Compound & Symmetry & Method & DOS within ~0.4 eV of E$_F$ [states/eV per atom] \\
\hline
Ge4 La3 Pd4 & C2/m & rev-vdW-DF2 & 0.645 \\